Calculated properties

CsCl-type rhodium aluminide (-2% biaxial strain in the (110) plane) was studied in PBEsol, where its lowest optical phonon at the zone centre (negative if imaginary) equals 278.2 cm⁻¹.
orthorhombic SnGe5Si2 [No. 35] (+4.5% biaxial strain in the (001) plane, other dimensions held) was studied in GFN1-xTB (tight binding), where its lowest optical phonon at the zone centre (negative if imaginary) equals 66.39 cm⁻¹.
hexagonal scandium silver zinc silicide Sc3AgZn3Si2 [No. 189] was studied in PBEsol, where its lowest optical phonon at the zone centre (negative if imaginary) equals 116.7 cm⁻¹, its resistivity from phonons at 300 K (in the basal plane) equals 31.05 μΩ cm, its resistivity from phonons at 300 K (along c) equals 15.40 μΩ cm, its electron-phonon coupling constant λ equals 0.128 and its electrons' mean free path at 300 K equals 14.59 nm.
tetragonal Pt-Ag-Zn compound Pt2Ag2Zn [No. 139] was studied in PBEsol, where its density of states within about 0.2 eV of the Fermi level equals 0.297 states/eV per atom, its shear modulus (Hill average) equals 55.72 GPa, its Young's modulus (Hill average) equals 151.1 GPa, its elastic constant C11 equals 273.4 GPa, its elastic constant C12 equals 101.0 GPa and its elastic constant C13 equals 155.1 GPa.
Within PBEsol, tetragonal Hf-In compound Hf5In [No. 123] (on the lattice of Nb5In) is found to have a density of states within about 0.2 eV of the Fermi level of 1.224 states/eV per atom, a Drude plasma energy (mean over directions) of 4.523 eV, a Drude plasma energy (in the basal plane) of 5.223 eV, a Drude plasma energy (along c) of 2.608 eV, a resistivity times mean free path, ρλ (mean over directions) of 8.768 10⁻¹⁶ Ω m² and a resistivity times mean free path, ρλ (in the basal plane) of 6.689 10⁻¹⁶ Ω m².
In3PAsSb [P3m1] was studied in r2SCANh, where its computed band gap equals 0.2 eV.
rhombohedral copper tantalum oxide CuTaO3 [No. 167] was studied in PBEsol+U, where its volume equals 11 Å³ per atom.
AuMgCuZn [F-43m] was studied in r2SCAN, where its volume equals 15 Å³ per atom.
Ca2Pd3Si [R-3m] was studied in WC, where its formation energy equals -0.9 eV per atom.
Y3OsZn2 [P4/mmm] was studied in HSE06, where its bulk modulus equals 77 GPa.
tetragonal Ru3GeSi2 [No. 123] was studied in r2SCAN, where its density of states within about 0.2 eV of the Fermi level equals 0.127 states/eV per atom, its Drude plasma energy (mean over directions) equals 5.807 eV, its Drude plasma energy (in the basal plane) equals 5.949 eV, its Drude plasma energy (along c) equals 5.514 eV, its resistivity times mean free path, ρλ (mean over directions) equals 16.07 10⁻¹⁶ Ω m² and its resistivity times mean free path, ρλ (in the basal plane) equals 15.42 10⁻¹⁶ Ω m².
Within PBEsol, BaSrScSbO6 [Cm] (remark: without LO-TO splitting) is found to have a highest zone-center phonon frequency of 754 cm⁻¹.
SrPbO2 [P4mm] was studied in AFQMC, where its cohesive energy equals 4.599 eV/atom.
Within DD-r2SCANH, orthorhombic cadmium tin telluride Cd4SnTe5 [No. 44] is found to have a computed band gap of 1.8 eV.
Within r2SCAN, orthorhombic strontium lead oxide Sr3PbO4 [No. 38] (+4.5% biaxial strain in the (100) plane) is found to have a volume of 19 Å³ per atom.
Within SevenNet-0 (machine-learned potential), trigonal Ti3ZrC2S2 [No. 156] is found to have a formation energy of -1.3 eV per atom.
Within PBEsol, Cs2SeS2 [Cmc21] is found to have a mean electron effective mass of 0.57 electron masses.
Within LDA, Sn3Si2Ge [Imm2] (-0.5% biaxial strain in the (001) plane) is found to have an energy relative to the unstrained cell of 0.493 meV/atom and a mean in-plane stress, positive in tension of -0.591 GPa.
trigonal Pb2SeTe [No. 156] (at 0.5 GPa) was studied in PBEsol, where its lowest optical phonon at the zone centre (negative if imaginary) equals 15.66 cm⁻¹.
rhombohedral Al5As4Sb [No. 160] was studied in SevenNet-0 (machine-learned potential), where its bulk modulus equals 62 GPa.
MgHgBeS3 [Imm2] was studied in r2SCAN (remark: without LO-TO splitting), where its highest zone-center phonon frequency equals 530 cm⁻¹.
Within HSE06, trigonal La3Sb2Te [No. 164] is found to have a formation energy of -1.7 eV per atom.
Within r2SCAN+D3(BJ), monoclinic PtBr3I [No. 12] (remark: doubtful) is found to have a static dielectric constant of 13.
CoPdO2 delafossite (+1.2% biaxial strain in the (0001) plane) was studied in HSE06, where its density of states within about 0.2 eV of the Fermi level equals 0.078 states/eV per atom, its energy relative to the unstrained cell equals 3.879 meV/atom and its mean in-plane stress, positive in tension equals 4.992 GPa.